First-principles data

cubic KBH4 (space group F-43m), (110) surface, 9.5 Å film / r2SCAN meta-GGA (remark: doubtful: it includes the strain energy of another functional's geometry) / surface energy 0.2 J/m²
AlCu2InO4 (space group P-3m1), (11-20) surface, 4.7 Å film / PET-MAD-S 1.6 (machine-learned potential) / surface energy 1.1 J/m²
Pb2TeS(11-20) surface (space group R-3m), 6.7 Å film / revPBE (remark: doubtful: it includes the strain energy of another functional's geometry) / surface energy 0.4 J/m²
MgZn3S3Se(010) surface (space group Cm), 9.7 Å film / PET-MAD-S 1.6 (machine-learned potential) / surface energy 0.5 J/m²
Co2PtNiAl4(110) surface (space group P4/mmm), 6.0 Å film / DFT (PBEsol) / surface energy 2.1 J/m²
LuNbO4(001) surface (space group P2/c), 7.8 Å film / DFT (PBEsol) / surface energy 1.0 J/m²
PtNiSi2 (space group Pmn21), (100) surface, 3.5 Å film / DFT-LDA (remark: doubtful: it includes the strain energy of another functional's geometry) / surface energy 2.1 J/m²
PdSeS (space group Pca21), (010) surface, 5.9 Å film / DFT (PBEsol) / surface energy 0.4 J/m²
Mg5S3Te2(100) surface (space group I-4m2), 8.6 Å film / DFT (PBE) / surface energy 0.4 J/m²
zinc-blende CuCl(110) surface (space group F-43m), 9.4 Å film / PET-MAD-S 1.6 (machine-learned potential) / surface energy 0.1 J/m²
TaWMo(010) surface (space group Fmm2), 11.5 Å film / DFT (PBE) / surface energy 2.8 J/m²
HfZr2Ni3Al3(010) surface (space group Amm2), 5.9 Å film / DFT (PBE) / surface energy 2.1 J/m²
Cd3SSe2(110) surface (space group Cmc2_1), 8.5 Å film / LAK (remark: doubtful: it includes the strain energy of another functional's geometry) / surface energy 0.4 J/m²
HfO2 (space group Pca21), (010) surface, 5.0 Å film / r2SCAN meta-GGA / surface energy 1.9 J/m²
LaPd2In(10-10) surface (space group P6_3/mmc), 12.0 Å film / DFT (PBEsol) / surface energy 1.4 J/m²
CsCl-type VFe(110) surface, 10.2 Å film / DFT (PBE) (remark: doubtful) / surface energy 2.4 J/m²
Sc5InN6(100) surface (space group C2/m), 9.5 Å film / DFT (PBE) (remark: doubtful: it includes the strain energy of another functional's geometry) / surface energy 2.7 J/m²
HfZrO4 (space group I41/a), (110) surface, 7.1 Å film / vdW-DF-cx (remark: doubtful: it includes the strain energy of another functional's geometry) / surface energy 1.4 J/m²
InGaSbAs (space group P3m1), (11-20) surface, 8.6 Å film / DFT-LDA (remark: doubtful: it includes the strain energy of another functional's geometry) / surface energy 0.4 J/m²
TaNb3(110) surface (space group Fm-3m), 4.7 Å film / DFT (PBEsol) (remark: doubtful: it includes the strain energy of another functional's geometry) / surface energy 2.4 J/m²
Y2ScInN4(11-20) surface (space group R-3m), 5.0 Å film / PET-OMAD-S (machine-learned potential) / surface energy 2.3 J/m²
InBAs2 (space group R3m), (11-20) surface, 3.8 Å film / DFT (PBEsol) / surface energy 0.2 J/m²
GaAl2As3(100) surface (space group Imm2), 12.1 Å film / r2SCAN meta-GGA / surface energy 0.8 J/m²
PbSb2O6-type SrSb2O6 (space group P-31m), (11-20) surface, 8.1 Å film / DFT (PBE) / surface energy 1.1 J/m²
La2Ni2I (space group P-6m2), (11-20) surface, 8.1 Å film / r2SCAN meta-GGA (remark: doubtful: it includes the strain energy of another functional's geometry) / surface energy 0.9 J/m²
Ruddlesden–Popper Cs2CdCl4 (space group I4/mmm), (100) surface, 13.4 Å film / DFT (PBE) / surface energy 0.1 J/m²
rock-salt PbSe (space group Fm-3m), (110) surface, 8.7 Å film / DFT (PBEsol) / surface energy 0.4 J/m²
Fe2Si(001) surface (space group I4/mmm), 17.6 Å film / WC (remark: doubtful: it includes the strain energy of another functional's geometry) / surface energy 3.0 J/m²
HfZrNbN3 (space group Imm2), (010) surface, 4.5 Å film / DFT (PBEsol) / surface energy 1.6 J/m²
orthorhombic MgSiN2 (space group Pna21), (100) surface, 7.9 Å film / DFT (PBEsol) / surface energy 2.0 J/m²
SnGeSb2(110) surface (space group I-42d), 8.6 Å film / r2SCAN meta-GGA (remark: doubtful: it includes the strain energy of another functional's geometry) / surface energy 0.3 J/m²
tetragonal SrHfO3 (space group I4/mcm), (100) surface, 8.6 Å film / DFT (PBEsol) / surface energy 1.3 J/m²